Computed values

- Hg<sub>2</sub>As<sub>3</sub>I [#15], (001) surface, thickness t = 16.6 Å: HSE06 work function 4.36 eV
- LaCu<sub>2</sub>Sn<sub>2</sub> [#129], (100) surface, thickness t = 9.0 Å: r2SCAN work function 4.11 eV
- TiNbSi<sub>4</sub> [#22], (110) surface, thickness t = 8.3 Å: PBE work function 4.23 eV
- RuGe<sub>2</sub>, film, in (111) orientation,, roughly 14 angstroms thick: r2SCAN work function 4.72 eV
- WSiGe [#59], (010) surface, thickness t = 4.0 Å: LDA work function 4.74 eV
- PtAu [#123], (101) surface, thickness t = 3.7 Å: PBEsol work function 5.40 eV
- NbSnS4 [P2/m], sheet, 2 layers: SCAN work function 5.78 eV
- NbVAs<sub>4</sub> [#8], (010) surface, thickness t = 10.1 Å: PBE work function 4.48 eV
- In<sub>2</sub>BAlN<sub>4</sub> [#82], (100) surface, thickness t = 4.6 Å: PBEsol work function 4.22 eV
- WSi<sub>3</sub>C<sub>4</sub> [#156], (11-20) surface, thickness t = 4.7 Å: r²SCAN+SOC work function 4.81 eV
- TiAl<sub>2</sub>, film, in (010) orientation,, roughly 12 angstroms thick: PBEsol work function 4.33 eV
- V2RhCoGe2 [Pmn21], (100) surface, 3.7 Å film: vdW-DF-cx work function 4.70 eV
- CoFe [P-6m2], (11-20) surface, 8.6 Å film: r2SCAN (remark: doubtful) work function 4.48 eV
- fluorite-type Al<sub>2</sub>Cu, (110) surface, thickness t = 12.3 Å: PBE+D3 work function 4.40 eV
- PtTe, film, in (10-10) orientation,, around 7 angstroms thick, outermost tellurium swapped out for selenium: PBE work function 5.26 eV
- WN [P63mc], (10-10) surface, 10.0 Å film: PBEsol work function 4.90 eV; vs lab value: WN (phase not stated): work function 5 eV (capacitor top electrode material)